DFT results

## SnGe2WO8 (Cmm2, orthorhombic)
SCAN results
calculated energy gap: 0.00 eV